| compound | space group | method | result |
|---|---|---|---|
| MnGeTe2 | R-3m | r2SCAN meta-GGA | largest atomic moment 4.41 μB; magnetisation 0.00 T; lead of parallel spins over the best other order -28.4 meV per magnetic atom |
| KCoMn2O6 | C2/m | r²SCAN+U | largest atomic moment 2.58 μB; magnetisation 0.00 T; lead of parallel spins over the best other order -9 meV per magnetic atom |
| Cu3TiO4 | P2/m | r²SCAN+U | largest atomic moment 0.69 μB; magnetisation 0.00 T; lead of parallel spins over the best other order -2 meV per magnetic atom |
| AlFeCu2O4 | P2/c | r²SCAN+U | largest atomic moment 3.99 μB; magnetisation 0.00 T; lead of parallel spins over the best other order -9 meV per magnetic atom |
| AlCrVGe | F-43m | r2SCAN meta-GGA | largest atomic moment 3.16 μB; magnetisation 0.04 T; size of the spin polarisation at Fermi level 16 %; lead of parallel spins over the best other order -164 meV per magnetic atom |
| Al3Fe3Mn2 | C2/m | r2SCAN meta-GGA | largest atomic moment 2.78 μB; magnetisation 1.41 T; size of the spin polarisation at Fermi level 15 %; lead of parallel spins over the best other order 54 meV per magnetic atom |
| MoAlY2O6 | P2_1/c | r²SCAN+U | largest atomic moment 1.70 μB; magnetisation 0.00 T; lead of parallel spins over the best other order -1 meV per magnetic atom |
| Co4Bi2O9 | Pbam | r²SCAN+U | largest atomic moment 2.74 μB; magnetisation 0.00 T; lead of parallel spins over the best other order -153 meV per magnetic atom |